First-principles data

At the RPBE//rev-vdW-DF2 level, the surface reaction BH3_ads → BH2_ads + H_ads on single-crystal Pt(111) (remark: not checked against measurements) shows a ΔE_rxn (species adsorbed separately) of -0.12 eV.

At the harmonic transition-state theory on r2SCAN+rVV10//rev-vdW-DF2 level, the HCOOH* → CHOH* + O* step on an Ru(0001) slab with 1.9 chd per nm² already adsorbed (1.59 nm² cell, chd: 1,3-cyclohexadiene) (remark: the same calculation in rev-vdW-DF2 missed its lab check on clean surfaces' barriers; any barrier to entering the layer is left out) shows a log10(reaction probability per collision from the gas) at 300 °C, site blocking by the layer ignored of -2.7.

At the r2SCAN+rVV10//rev-vdW-DF2 level, the reaction Hf(N(CH3)2)4(NH2)* + H* → Hf(N(CH3)2)3(NH2)* + HN(CH3)2* on Hf/N-terminated HfN(100) (remark: this method puts whole depositions too far uphill) shows a ΔE_rxn (species adsorbed separately) of 0.33 eV.

At the RPBE//rev-vdW-DF2 level, Ir(CH2CHCHCH) adsorbed on Ir(100) (remark: the same calculation in rev-vdW-DF2 missed its lab check) shows a formation energy referenced to solid Ir and gas-phase CH4 and H2 of 4.47 eV.

At the LAK ΔSCF on r2SCAN geometries level, an In atom (with a share of the trapped electrons; neighbours O at 2.11, 2.13, 2.13 and 2.23 Å; nearest metal In at 3.07 Å; 2.0 Å from the defect) at an O vacancy (charge 0; the missing O was bonded to 3 In; nearest metals In at 1.6 Å, In at 2.0 Å, In at 2.1 Å, Zn at 3.6 Å and Zn at 3.6 Å) in amorphous In-Zn mixed oxide with a molar In-to-Zn ratio of 2:1 (remark: not checked against measurements; a learned potential made the glass) shows an In 3d core-level binding energy shift relative to the In average in the defect-free film of -0.07 eV.

At the r2SCAN+rVV10//rev-vdW-DF2 level, CH3N(CH2)CH2CH2N(CH3)CH3 on Al-terminated NiAl(100) (remark: the same calculation in rev-vdW-DF2 missed its lab check) shows a formation energy w.r.t. CH4(g) + NH3(g) + H2(g) of 4.47 eV.

At the optB88-vdW//rev-vdW-DF2 level, the reaction AlH(N(CH3)2)2* → Al(N(CH3)2)2* + H* on Al/Cu-terminated θ-CuAl2(101) (remark: the same calculation in rev-vdW-DF2 missed its lab check) shows a reaction barrier measured from the adsorbed reactant of 0.70 eV and an apparent activation barrier, referenced to the gas-phase reactant of -1.71 eV.

At the r2SCAN with semicore states level, an O atom (bonded to 2 In and 2 Ga at 1.87 to 2.50 Å) in In-Ga-Zn oxide (amorphous, 1:4:1 metal atomic ratio) (defect-free, quenched sample 8) (remark: such values missed their lab check; a learned potential made the glass) shows a nuclear quadrupole coupling constant C_Q of ¹⁷O of 4.00 MHz.